According to HSE06, the Zn$_{Al}$–Ca$_{Al}$ pair in alpha-Al$_{2}$O$_{3}$ (charge -1, spin 1/2, about C1 symmetry, nucleus: Ca with 6 O at 2.08 to 2.34 Å, part of the defect, 4.11 Å from the atom with the most spin) (remark: the isotropic part lacks core polarization) has a principal ⁴³Ca hyperfine value (smallest in size) of -7.69 MHz, a principal ⁴³Ca hyperfine value (middle in size) of -7.71 MHz and a principal ⁴³Ca hyperfine value (largest in size) of -18.0 MHz.